Computed values

1. polar orthorhombic HfO$_{2}$ [#29], Ta atom occupying a Hf lattice site, charge -1, spin 1, about C1 symmetry, nucleus: O with 3 Hf at 2.14 to 2.20 Å and 1 Ta at 2.17 Å, 2.17 Å from the atom with the most spin: r2SCAN on HSE06 geometries (remark: the electron may be partly the host's own) oxygen-17 quadrupole coupling constant (QCC) -1.05 MHz, site spin magnetisation (Voronoi-cell integration) 0.060 electrons